Computed values

Within SevenNet-0 (machine-learned potential), trigonal InCuRbF6 (space group P-31c) is found to have a max. Γ phonon freq. (computed cell) of 428.1 cm^-1 and an energy relative to the ordered P312 structure of -0.010 meV atom⁻¹. Within GGA-PBEsol, orthorhombic MoTi4GeSi2 (space group Cmmm) is found to have a K_0 of 162 GPa. tetragonal PdSrTe (space group I4_1md) was studied in GGA-PBEsol (remark: doubtful: the gap is so narrow that the bands may be crossed or inverted), where its calculated E_g (direct) equals 0.351 eV. Within r²SCAN, ZrTiCo2 (space group Fm-3m) is found to have a total magnetic moment per atom of 0.5 μB/atom.